DFT results

Hf<sub>3</sub>ScC<sub>2</sub>S<sub>2</sub> (P3m1) was studied in HSE06 hybrid DFT (remark: doubtful: it includes the strain energy of another functional's geometry), where its ΔH<sub>f</sub> equals -1.50 eV atom⁻¹.
ScCd<sub>2</sub>LiTe<sub>4</sub> (I-42m) was studied in mTASK (remark: doubtful), where its orientationally averaged effective hole mass (harmonic average) equals 0.765 mₑ.
Sb<sub>2</sub>Al<sub>5</sub>P<sub>4</sub>As<sub>3</sub> (R3m) was studied in PET-MAD-S 1.6 (machine-learned potential), where its ΔH<sub>f</sub> equals -0.32 eV atom⁻¹.
Within vdW-DF-cx, CdBa<sub>2</sub>SeO<sub>6</sub> (Fm-3m) is found to have a longitudinal sound speed in the polycrystalline material of 5.578 km s⁻¹, a speed of sound (shear waves, polycrystal) of 3.236 km s⁻¹ and an elastic Debye temperature θ<sub>D</sub> of 443.6 K.
Within HSE06 hybrid DFT, cobalt digermanide (C2/m) ((001)-plane biaxial strain: +3%, cell clamped out of plane) is found to have an average DOS within approximately ±0.2 eV of the Fermi level of 0.382 states/eV per atom.
Ni<sub>5</sub>PdPtCo (P4/mmm) was studied in EAM (force field), where its stiffness matrix element C44 equals 93.89 GPa, its VRH Poisson's ratio equals 0.351, its longitudinal sound speed in the polycrystalline material equals 4.739 km s⁻¹, its speed of sound (shear waves, polycrystal) equals 2.269 km s⁻¹ and its elastic Debye temperature θ<sub>D</sub> equals 333.4 K.
Within PBEsol+DMFT, Mn<sub>2</sub>KF<sub>7</sub> (Cmmm) is found to have a largest screened d-shell local moment in the paramagnetic phase of 3.924 μ_B and a largest instantaneous d-electron local moment of 3.973 μ_B.
body-centered cubic metallic silver was studied in DFT-LDA, where its average DOS within approximately ±0.2 eV of the Fermi level equals 0.270 states/eV per atom and its Fermi velocity averaged over the Fermi surface equals 13.99 10⁵ m/s.
PbCdF4 (P4/mmm) (at 10 GPa) was studied in HSE06 hybrid DFT, where its V/N equals 13.9 Å3/atom.
PdV<sub>5</sub> (C2/m) was studied in PET-OMAD-S (machine-learned potential), where its ΔH<sub>f</sub> equals -0.12 eV atom⁻¹.
Within DFT-LDA, Sn<sub>2</sub>HfS<sub>2</sub>Se<sub>4</sub> (P3m1) (remark: doubtful: it includes the strain energy of another functional's geometry) is found to have a ΔH<sub>f</sub> of -0.74 eV atom⁻¹.
Within MACE-MPA-0 (machine-learned potential), Al<sub>4</sub>CoCu<sub>2</sub> (P4/mmm) is found to have a stiffness matrix element C44 of 69.55 GPa, a VRH Poisson's ratio of 0.314, a longitudinal sound speed in the polycrystalline material of 6.390 km s⁻¹, a speed of sound (shear waves, polycrystal) of 3.328 km s⁻¹ and an elastic Debye temperature θ<sub>D</sub> of 461.3 K.
Fe<sub>4</sub>MnV<sub>5</sub> (P4/mmm) was studied in AM05, where its magnetic moment per atom equals 0.33 μB/atom.
Hg<sub>5</sub>CdS<sub>2</sub>Te<sub>4</sub> (P3m1) was studied in vdW-DF3-opt1 (remark: doubtful: it includes the strain energy of another functional's geometry), where its ΔH<sub>f</sub> equals -0.13 eV atom⁻¹.
Within DFT (PBEsol), BaPbSn2O6 (Pmm2) (-3% biaxial strain in the (010) plane) is found to have an electron band mass of 0.25 mₑ.
Within rVV10, C8H5ClP4 (P-1) is found to have an orientationally averaged effective hole mass (harmonic average) of 1.777 mₑ.
Ge<sub>2</sub>H<sub>2</sub>Cl<sub>4</sub> (P2<sub>1</sub>/c) was studied in DFT-LDA, where its orientationally averaged effective hole mass (harmonic average) equals 1.524 mₑ.
Within PET-OMat-S (machine-learned potential), Ni<sub>3</sub>MnFe (Cmcm) (remark: without LO-TO splitting) is found to have a maximum zone-center phonon frequency (no LO-TO splitting) of 287 cm^-1.
Within DFT-LDA, LiCuHgSiS4 (I-4) is found to have an electron band mass of 0.21 mₑ.
ZnSr<sub>2</sub>O<sub>3</sub> (P-3m1) was studied in LMBJ (remark: doubtful), where its orientationally averaged effective hole mass (harmonic average) equals 1.361 mₑ.
CaS<sub>2</sub>C<sub>2</sub>O<sub>6</sub>F<sub>6</sub> (R-3) (+2.4% equibiaxial strain in (0001)) was studied in HSE06+D3(BJ), where its calculated bandgap energy equals 8.52 eV.
AlNiTlF<sub>6</sub> (P312) (+1.2% equibiaxial strain in (0001)) was studied in WC, where its max. atomic spin moment m<sub>s</sub> equals 1.698 μ_B.
Within rMS-RPBEl, ordered Cd<sub>0.5</sub>Hg<sub>0.5</sub>S<sub>0.25</sub>Te<sub>0.75</sub> (P3m1) ((0001)-plane biaxial strain: +1%, cell clamped out of plane) is found to have a strain energy per atom of 1.384 meV atom⁻¹ and a mean in-plane stress σ<sub>∥</sub> (positive = tensile) of 0.799 GPa.
NaSrHfNbO6 (F-43m) was studied in r2SCAN meta-GGA, where its calculated bandgap energy equals 2.99 eV.